LaRhAs (I4$_{1}$md, No. 109), structure optimized with r2SCAN by LAK + Boltzmann transport with a constant mean free path (remark: the same calculation in r2SCAN missed its lab check; a component's sign depends on the scattering that is assumed) → ordinary weak-field Hall coefficient at 295 K (negative if electron-like) (field along a) 4.56 ×10⁻¹⁰ m³/C, ordinary weak-field Hall coefficient at 295 K (negative if electron-like) (field along c) 0.332 ×10⁻¹⁰ m³/C, ordinary weak-field Hall coefficient at 295 K (negative if electron-like) (averaged over directions) 3.15 ×10⁻¹⁰ m³/C
BaCd$_{2}$ (Imma, No. 74), r2SCAN-optimized geometry with lattice parameters a < b < c by HSE06 + Boltzmann transport with a constant mean free path (remark: the same calculation in r2SCAN missed its lab check; the mean Hall coefficient's sign depends on the scattering that is assumed) → ordinary weak-field Hall coefficient at 295 K (negative if electron-like) (field along a) -6.75 ×10⁻¹⁰ m³/C, ordinary weak-field Hall coefficient at 295 K (negative if electron-like) (field along b) 4.63 ×10⁻¹⁰ m³/C, ordinary weak-field Hall coefficient at 295 K (negative if electron-like) (field along c) -12.6 ×10⁻¹⁰ m³/C, ordinary weak-field Hall coefficient at 295 K (negative if electron-like) (averaged over directions) -4.90 ×10⁻¹⁰ m³/C
YNiAl$_{2}$ (Cmcm, No. 63), structure optimized with r2SCAN, axes chosen so that b > c > a by r2SCAN + Boltzmann transport with a constant relaxation time (remark: this method missed its lab check on Hall coefficients for a constant mean free path; a component's sign depends on the scattering that is assumed; so anisotropic that a polycrystal's value can lie far from the mean) → ordinary weak-field Hall coefficient at 295 K (negative if electron-like) (field along a) 0.620 ×10⁻¹⁰ m³/C, ordinary weak-field Hall coefficient at 295 K (negative if electron-like) (field along b) 2.74 ×10⁻¹⁰ m³/C, ordinary weak-field Hall coefficient at 295 K (negative if electron-like) (field along c) 3.38 ×10⁻¹⁰ m³/C, ordinary weak-field Hall coefficient at 295 K (negative if electron-like) (averaged over directions) 2.25 ×10⁻¹⁰ m³/C
Sr$_{2}$Au$_{6}$Zn$_{3}$ (R-3c, No. 167), structure optimized with r2SCAN by r2SCAN + Boltzmann transport with a constant mean free path (remark: this method missed its lab check; the mean Hall coefficient's sign depends on the scattering that is assumed; the bands' parts of the mean Hall coefficient nearly cancel, so unequal scattering could change even its sign) → ordinary weak-field Hall coefficient at 295 K (negative if electron-like) (field along a) -2.48 ×10⁻¹⁰ m³/C, ordinary weak-field Hall coefficient at 295 K (negative if electron-like) (field along c) 3.62 ×10⁻¹⁰ m³/C, ordinary weak-field Hall coefficient at 295 K (negative if electron-like) (averaged over directions) -0.447 ×10⁻¹⁰ m³/C
fluorite-type PtSn$_{2}$ (Fm-3m, No. 225), structure optimized with r2SCAN by HSE06 + Boltzmann transport with a constant mean free path (remark: the same calculation in r2SCAN missed its lab check; the mean Hall coefficient's sign depends on the scattering that is assumed) → ordinary weak-field Hall coefficient at 295 K (negative if electron-like) -1.03 ×10⁻¹⁰ m³/C
rock-salt YAs (Fm-3m, No. 225), structure optimized with r2SCAN by r2SCAN + SOC + Boltzmann transport with a constant mean free path (remark: the same calculation in r2SCAN missed its lab check; the mean Hall coefficient's sign depends on the scattering that is assumed) → ordinary weak-field Hall coefficient at 295 K (negative if electron-like) -24.2 ×10⁻¹⁰ m³/C
Ca$_{2}$Pt$_{2}$In (C2/c, No. 15), structure optimized with r2SCAN, axes chosen so that a > c > b by HSE06 + Boltzmann transport with a constant relaxation time (remark: the same calculation in r2SCAN missed its lab check on Hall coefficients for a constant mean free path; the mean Hall coefficient's sign depends on the scattering that is assumed) → ordinary weak-field Hall coefficient at 295 K (negative if electron-like) (averaged over directions) -3.47 ×10⁻¹⁰ m³/C
Pd3Pb (Pm-3m), r2SCAN structure by LAK + Boltzmann transport with a constant mean free path (remark: the same calculation in r2SCAN missed its lab check) → ordinary weak-field Hall coefficient at 295 K (negative if electron-like) 43.2 ×10⁻¹⁰ m³/C
YZnSn$_{2}$ (P4/nmm, No. 129), structure optimized with r2SCAN by HSE06 + Boltzmann transport with a constant mean free path (remark: the same calculation in r2SCAN missed its lab check) → ordinary weak-field Hall coefficient at 295 K (negative if electron-like) (field along a) 3.88 ×10⁻¹⁰ m³/C, ordinary weak-field Hall coefficient at 295 K (negative if electron-like) (field along c) 2.32 ×10⁻¹⁰ m³/C, ordinary weak-field Hall coefficient at 295 K (negative if electron-like) (averaged over directions) 3.36 ×10⁻¹⁰ m³/C
LaAlGe (I4$_{1}$md, No. 109), structure optimized with r2SCAN by LAK + Boltzmann transport with a constant relaxation time (remark: the same calculation in r2SCAN missed its lab check on Hall coefficients for a constant mean free path) → ordinary weak-field Hall coefficient at 295 K (negative if electron-like) (field along a) -29.4 ×10⁻¹⁰ m³/C, ordinary weak-field Hall coefficient at 295 K (negative if electron-like) (field along c) 130 ×10⁻¹⁰ m³/C, ordinary weak-field Hall coefficient at 295 K (negative if electron-like) (averaged over directions) 23.8 ×10⁻¹⁰ m³/C
Li$_{2}$CuSn (F-43m, No. 216), structure optimized with r2SCAN by r2SCAN + SOC + Boltzmann transport with a constant relaxation time (remark: the same calculation in r2SCAN missed its lab check on Hall coefficients for a constant mean free path) → ordinary weak-field Hall coefficient at 295 K (negative if electron-like) 1.79 ×10⁻¹⁰ m³/C
Sr$_{3}$Ag$_{2}$ (R-3, No. 148), structure optimized with r2SCAN by LAK + Boltzmann transport with a constant mean free path (remark: the same calculation in r2SCAN missed its lab check) → ordinary weak-field Hall coefficient at 295 K (negative if electron-like) (field along a) -1.59 ×10⁻¹⁰ m³/C, ordinary weak-field Hall coefficient at 295 K (negative if electron-like) (field along c) -2.42 ×10⁻¹⁰ m³/C, ordinary weak-field Hall coefficient at 295 K (negative if electron-like) (averaged over directions) -1.87 ×10⁻¹⁰ m³/C
YMgCu$_{4}$ (F-43m, No. 216), structure optimized with r2SCAN by PBEsol + Boltzmann transport with a constant mean free path (remark: the same calculation in r2SCAN missed its lab check) → ordinary weak-field Hall coefficient at 295 K (negative if electron-like) -0.867 ×10⁻¹⁰ m³/C
MoRhP (Pnma, No. 62), r2SCAN-relaxed structure, b < a < c by HSE06 + Boltzmann transport with a constant relaxation time (remark: the same calculation in r2SCAN missed its lab check on Hall coefficients for a constant mean free path; the mean Hall coefficient's sign depends on the scattering that is assumed; so anisotropic that a polycrystal's value can lie far from the mean) → ordinary weak-field Hall coefficient at 295 K (negative if electron-like) (field along a) 24.8 ×10⁻¹⁰ m³/C, ordinary weak-field Hall coefficient at 295 K (negative if electron-like) (field along b) -35.7 ×10⁻¹⁰ m³/C, ordinary weak-field Hall coefficient at 295 K (negative if electron-like) (field along c) 21.8 ×10⁻¹⁰ m³/C, ordinary weak-field Hall coefficient at 295 K (negative if electron-like) (averaged over directions) 3.63 ×10⁻¹⁰ m³/C
A15 Mo$_{3}$Os (Pm-3n, No. 223), structure optimized with r2SCAN by HSE06 + Boltzmann transport with a constant mean free path (remark: the same calculation in r2SCAN missed its lab check; the mean Hall coefficient's sign depends on the scattering that is assumed) → ordinary weak-field Hall coefficient at 295 K (negative if electron-like) 0.364 ×10⁻¹⁰ m³/C
CaAu (Cmcm), r2SCAN structure, axes a < c < b by PBEsol + Boltzmann transport with a constant mean free path (remark: the same calculation in r2SCAN missed its lab check; a component's sign depends on the scattering that is assumed) → ordinary weak-field Hall coefficient at 295 K (negative if electron-like) (field along a) -0.368 ×10⁻¹⁰ m³/C, ordinary weak-field Hall coefficient at 295 K (negative if electron-like) (field along b) 0.417 ×10⁻¹⁰ m³/C, ordinary weak-field Hall coefficient at 295 K (negative if electron-like) (field along c) -1.70 ×10⁻¹⁰ m³/C, ordinary weak-field Hall coefficient at 295 K (negative if electron-like) (averaged over directions) -0.551 ×10⁻¹⁰ m³/C
LaB2C2 (P4/mbm), r2SCAN structure by r2SCAN + Boltzmann transport with a constant relaxation time (remark: this method missed its lab check on Hall coefficients for a constant mean free path) → ordinary weak-field Hall coefficient at 295 K (negative if electron-like) (field along a) -2.54 ×10⁻¹⁰ m³/C, ordinary weak-field Hall coefficient at 295 K (negative if electron-like) (field along c) -3.35 ×10⁻¹⁰ m³/C, ordinary weak-field Hall coefficient at 295 K (negative if electron-like) (averaged over directions) -2.81 ×10⁻¹⁰ m³/C
YRhB4 (Pbam), r2SCAN structure, axes c < a < b by HSE06 + Boltzmann transport with a constant mean free path (remark: the same calculation in r2SCAN missed its lab check; the mean Hall coefficient's sign depends on the scattering that is assumed) → ordinary weak-field Hall coefficient at 295 K (negative if electron-like) (field along a) -5.36 ×10⁻¹⁰ m³/C, ordinary weak-field Hall coefficient at 295 K (negative if electron-like) (field along b) 3.43 ×10⁻¹⁰ m³/C, ordinary weak-field Hall coefficient at 295 K (negative if electron-like) (field along c) -6.86 ×10⁻¹⁰ m³/C, ordinary weak-field Hall coefficient at 295 K (negative if electron-like) (averaged over directions) -2.93 ×10⁻¹⁰ m³/C
Ti$_{6}$O (P-31c, No. 163), structure optimized with r2SCAN by PBEsol + Boltzmann transport with a constant relaxation time (remark: the same calculation in r2SCAN missed its lab check on Hall coefficients for a constant mean free path) → ordinary weak-field Hall coefficient at 295 K (negative if electron-like) (field along a) 3.31 ×10⁻¹⁰ m³/C, ordinary weak-field Hall coefficient at 295 K (negative if electron-like) (field along c) -5.74 ×10⁻¹⁰ m³/C, ordinary weak-field Hall coefficient at 295 K (negative if electron-like) (averaged over directions) 0.292 ×10⁻¹⁰ m³/C
fluorite-type LaH2 (Fm-3m) by PBEsol + Boltzmann transport with electron-phonon scattering (remark: the same calculation in r2SCAN missed its lab check on Hall coefficients for a constant mean free path; may not be converged) → ordinary weak-field Hall coefficient at 295 K (negative if electron-like) 0.018 ×10⁻¹⁰ m³/C
LuAgSi (P-62m), r2SCAN structure by PBEsol + Boltzmann transport with a constant relaxation time (remark: the same calculation in r2SCAN missed its lab check on Hall coefficients for a constant mean free path; so anisotropic that a polycrystal's value can lie far from the mean) → ordinary weak-field Hall coefficient at 295 K (negative if electron-like) (field along a) -30.9 ×10⁻¹⁰ m³/C, ordinary weak-field Hall coefficient at 295 K (negative if electron-like) (field along c) 49.3 ×10⁻¹⁰ m³/C, ordinary weak-field Hall coefficient at 295 K (negative if electron-like) (averaged over directions) -4.16 ×10⁻¹⁰ m³/C
Ca$_{5}$Pb$_{3}$ (P6$_{3}$/mcm, No. 193), structure optimized with r2SCAN by PBEsol + Boltzmann transport with a constant relaxation time (remark: the same calculation in r2SCAN missed its lab check on Hall coefficients for a constant mean free path; so anisotropic that a polycrystal's value can lie far from the mean) → ordinary weak-field Hall coefficient at 295 K (negative if electron-like) (field along a) -1.43 ×10⁻¹⁰ m³/C, ordinary weak-field Hall coefficient at 295 K (negative if electron-like) (field along c) -29.5 ×10⁻¹⁰ m³/C, ordinary weak-field Hall coefficient at 295 K (negative if electron-like) (averaged over directions) -10.8 ×10⁻¹⁰ m³/C
La$_{3}$Pd$_{4}$ (R-3, No. 148), structure optimized with r2SCAN by LAK + Boltzmann transport with a constant mean free path (remark: the same calculation in r2SCAN missed its lab check; the mean Hall coefficient's sign depends on the scattering that is assumed; so anisotropic that a polycrystal's value can lie far from the mean) → ordinary weak-field Hall coefficient at 295 K (negative if electron-like) (field along a) -1.68 ×10⁻¹⁰ m³/C, ordinary weak-field Hall coefficient at 295 K (negative if electron-like) (field along c) -0.923 ×10⁻¹⁰ m³/C, ordinary weak-field Hall coefficient at 295 K (negative if electron-like) (averaged over directions) -1.43 ×10⁻¹⁰ m³/C
BaOs$_{2}$P$_{2}$ (I4/mmm, No. 139), structure optimized with r2SCAN by LAK + Boltzmann transport with a constant mean free path (remark: the same calculation in r2SCAN missed its lab check; so anisotropic that a polycrystal's value can lie far from the mean) → ordinary weak-field Hall coefficient at 295 K (negative if electron-like) (field along a) 3.28 ×10⁻¹⁰ m³/C, ordinary weak-field Hall coefficient at 295 K (negative if electron-like) (field along c) -0.565 ×10⁻¹⁰ m³/C, ordinary weak-field Hall coefficient at 295 K (negative if electron-like) (averaged over directions) 2.00 ×10⁻¹⁰ m³/C